bare Cu(111), surface Cu atom (bonded to 9 Cu, and to Ge of the adsorbate; level with the adsorbate-free surface's top heavy atom; one of 2 alike) beside reacted GeI4 (split into GeI (on Cu) and 3 × I (on Cu)), coverage 1.14 per nm² by r²SCAN ΔSCF on r²SCAN+rVV10 geometries (remark: its lab check passed, but had no case like this; other products may be lower) → Cu 2p3/2 BE (vs. EF, one-point calibration to experiment) 932.97 eV, Cu 2p3/2 core-level shift with respect to the substrate line 0.17 eV, initial-state contribution to the Cu 2p3/2 core-level shift relative to the substrate peak 0.16 eV, final-state relaxation term in BE(Cu 2p3/2) − BE(substrate Cu 2p3/2) 0.01 eV
amorphous InGaZnO4 generated with a cooling rate of 270 K/ps, O atom (neighbours Ga at 1.84 Å (which has 4 O), Zn at 1.98 Å (4 O), Zn at 2.15 Å (4 O), In at 2.20 Å (5 O)), defect-free, melt-quenched sample 2 by HSE06 ΔSCF on r²SCAN geometries (remark: not checked against measurements; a learned potential made the glass) → oxygen 1s core-level binding energy minus its mean value in the film without defects 0.37 eV